First-principles data

We ran r²SCAN on orthorhombic Li<sub>3</sub>SbS<sub>3</sub> (Pna2<sub>1</sub>) and found that its specific heat at constant volume at 298 K is 0.649 J g⁻¹ K⁻¹.